DFT results

Ge2Si2C in Cm, (010) surface, 3.6 Å film
functional: MACE-MPA-0 (machine-learned potential)
surface formation energy: 0.73 J m⁻²